Simulation summary

Ir_Ru at the (0001) I1 stacking fault in hexagonal ruthenium metal (Ru) (space group P63/mmc, No. 194) was studied in r2SCAN, where its Bader charge on Ir at the site closest to the fault plane equals -0.44 e, its distance between iridium and its closest atom, for Ir on the site nearest the fault plane equals 2.681 Å, its Bader charge on Ir in the bulk-like region far from the fault equals -0.43 e, its Ir nearest-neighbour distance far from the fault plane equals 2.648 Å and its relaxation volume far from the fault equals 0.7 Å³.